First-principles data

HSE predicts that BaIn₂P₂(0001) surface (P6₃/mmc, #194) (top layer In, then P, from the bulk band edges) has a VBM depth below vacuum of 4.5 eV.
r²SCAN gives ordered BaZr₀.₅Ti₀.₅O₃(100) surface (Fm3̄m, #225) (top layer ZrTiO₄, then Ba₂O₂, from the bulk band edges) a VBM depth below vacuum of 6.3 eV.
r²SCAN+rVV10 gives the (110) surface of InGaSb2 (I-42d) (ending in Sb over InGa, from the bulk band edges) a VBM depth below vacuum of 4.7 eV.
r²SCAN predicts that ordered Mg₀.₇₅Hg₀.₂₅S(100) surface (P4̄3m, #215) (top layer Hg (out of MgHg), then 2 S, from the bulk band edges) has a VBM depth below vacuum of 6.5 eV.
HSE predicts that the (110) surface of Cu2BeGeTe4 (I-4) (ending in CuBeTe2 over CuGeTe2, from the bulk band edges) has a VBM depth below vacuum of 5.7 eV.
r²SCAN+rVV10 predicts that U(BH₄)₄(100) surface (Cmcm, #63) (top layer 2 H, then H, B, H (out of 3 H) and 2 H, from the bulk band edges) has a VBM depth below vacuum of 7.6 eV.
r²SCAN+U predicts that BiMnGaO₅(100) surface (Pbam, #55) (top layer BiO₂, then GaO₂, from the bulk band edges) has a VBM depth below vacuum of 5.8 eV.
HSE gives La₄N₂Se₂S(010) surface (C2/m, #12) (top layer La₄N₂Se₂S, then La₄N₂Se₂S, from the bulk band edges) a VBM depth below vacuum of 4.0 eV.
r²SCAN+rVV10 predicts that ordered Sb₂Se₀.₇₅S₂.₂₅(011̄) surface (P1̄, #2) (top layer 2 S, then Se, from the bulk band edges) has a VBM depth below vacuum of 6.0 eV.
r²SCAN gives CsTbP₄O₁₂(101̄) surface (P2₁, #4) (top layer a half layer of O, then 2 O, a half layer of O and TbP, from the bulk band edges) (remark: 4f levels left out) a VBM depth below vacuum of 8.4 eV.
As measured, MoTe2 (P63/mmc) has an ionisation energy of 4.9 eV ((0001) face, photoemission). HSE gives the (0001) surface of MoTe2 (P-6m2) (ending in Te over Mo, Te, Te, Mo, Te and Te, from the bulk band edges) a VBM depth below vacuum of 5.1 eV.
r²SCAN gives rhombohedral NaAsF₆(101̄4) surface (top layer F, then F, from the bulk band edges) a VBM depth below vacuum of 10.5 eV.
r²SCAN+rVV10 gives InSb₂S₄F(101̄) surface (C2/m, #12) (top layer S, then SbF, from the bulk band edges) a VBM depth below vacuum of 5.8 eV.
r²SCAN gives CuBS₂(101̄) surface (P2₁, #4) (top layer Cu, then S, from the bulk band edges) a VBM depth below vacuum of 5.5 eV.
r²SCAN+U gives the (0001) surface of ScTiO3 (R-3) (ending in Sc over 3 O, from the bulk band edges) a VBM depth below vacuum of 5.6 eV.
r²SCAN+rVV10 gives the (111) surface of Dy2CdS4 (Fd-3m) (ending in half a plane of Dy over Cd, from the bulk band edges) (remark: 4f levels left out) a VBM depth below vacuum of 5.0 eV.